Simulation summary

methyl-functionalized amorphous SiO2 (model of SiOCH) with 2.8 Si-CH3/nm² and 1.4 OH/nm², reaction [CH3O3S]* + Ru(EtCp)2 → EtCp* + [CH3O3S]Ru(EtCp) (Ru(EtCp)2 = bis(ethylcyclopentadienyl)ruthenium) at a full inhibitor layer of methanesulfonic acid (bound by MeSO3H + OH* → CH3SO3* + H2O; 0.7 per nm²), supercell area 1.45 nm², p_gas = 10 Pa | transition-state theory on optB88-vdW//r2SCAN+rVV10 (remark: not checked against measurements; a higher saddle may lie on the way; from a constrained structure, not a true saddle; one patch of a glass that a learned potential made; the slab may have a lower form; with estimated vibrations) | log10[k(250 °C)/s⁻¹] for the adsorbed precursor state reacting: -23.7
amorphous HfO2 with 6.7 OH/nm², reaction [C2H5S]* + HfCl4 → Cl* + [C2H5S]HfCl3 at a full inhibitor layer of ethanethiol (bound by EtSH + OH* → C2H5S* + H2O; 3.3 per nm²), supercell area 1.19 nm², p_gas = 10 Pa | transition-state theory on ωB97M-V//r2SCAN+rVV10 (remark: not checked against measurements; from a constrained structure, not a true saddle; one patch of a glass that a learned potential made; the constraint may raise the top; the products lie above the transition state; with estimated vibrations) | log10[k(250 °C)/s⁻¹] for the adsorbed precursor state reacting: 3.6
NH2/NH-terminated amorphous Si3N4 (4.3 NH2/nm², 4.3 NH/nm²), reaction Ru(dmbd)(CO)3 → Ru(dmbd)(CO)2* + CO (Ru(dmbd)(CO)3 = tricarbonyl(2,3-dimethylbutadiene)ruthenium) at a full inhibitor layer of acetic acid (bound by AcOH + NH2* → C2H3O2* + NH3; 4.3 per nm²), supercell area 1.16 nm², p_gas = 10 Pa | transition-state theory on ωB97M-V//r2SCAN+rVV10 (remark: not checked against measurements; a spectator ligand has slipped on or left its metal; its edge-sharing tetrahedra may be unusually reactive; one patch of a glass that a learned potential made; the slab has a lower form; with estimated vibrations) | log10[k(250 °C)/s⁻¹] for the adsorbed precursor state reacting: -10.4
Ru (0001), bare, reaction SiMe3Cl → SiC2H6* + CH3* + Cl* (SiMe3Cl = chlorotrimethylsilane), supercell area 1.01 nm², p_gas = 10 Pa | transition-state theory on optB88-vdW//r2SCAN+rVV10 (remark: r2SCAN+rVV10 missed its lab check on sticking probabilities; with estimated vibrations) | log10[k(250 °C)/s⁻¹] for the adsorbed precursor state reacting: 5.5
bare W(110), reaction [C5H7O2]* + HfCp(NMe2)3 → NMe2* + [C5H7O2]Hf(C5H5)(NMe2)2* (HfCp(NMe2)3 = (cyclopentadienyl)tris(dimethylamido)hafnium) at a full inhibitor layer of acetylacetone (enol) (bound by Hacac → C5H7O2* + ½ H2; 2.7 per nm²), 1.48 nm² cell, gas at 10 Pa | transition-state theory on optB88-vdW//r2SCAN+rVV10 (remark: not checked against measurements; from a constrained structure, not a true saddle; with estimated vibrations) | log10[k(250 °C)/s⁻¹] for the adsorbed precursor state reacting: -35.4
amorphous Al2O3 with 7.2 OH/nm², reaction O-H* + MoO2Cl2 → O-MoO2Cl* + HCl at a full inhibitor layer of butylphosphonic acid (bound by BuPO3H2 + OH* → PC4H10O3* + H2O; 5.4 per nm²), less one molecule per cell,, supercell area 1.11 nm², p_gas = 10 Pa | transition-state theory on optB88-vdW//r2SCAN+rVV10 (remark: not checked against measurements; a higher saddle may lie on the way; one patch of a glass that a learned potential made; the reference layer relaxed to a lower form; the slab has a lower form; with estimated vibrations) | log10[k(400 °C)/s⁻¹] for the adsorbed precursor state reacting: 6.2